Simulation summary

formula; space group; case; functional; remark; substitution energy E_sub [eV]
BaCo2P4; I4/mmm; Cu substituting for Co (Cu_Co), 1 of 8 replaced; OFR2; doubtful: it includes the strain energy of another functional's geometry; 0.69